Calculated properties

HSE06 ΔSCF on r2SCAN+rVV10 geometries predicts that a Cl atom (bonded to 2 Hf of the surface) of reacted SiCl4 (split into Cl3Si (on Hf and O) and Cl (on Hf)) on bare (001) surface of monoclinic HfO₂ (coverage 0.95 per nm²) (remark: its lab check passed, but had no case like this; the surface is metastable, as it has a lower form; includes a rearrangement of the slab; other products may be lower) has a BE(Cl 2p3/2) relative to E_vac of the surface prior to adsorption (single-line experimental calibration) of 204.73 eV.